orthorhombic NiGe(100) surface, 10.5 Å thick film
functional: SevenNet-l3i5 (machine-learned potential)
surface energy: 1.33 J/m2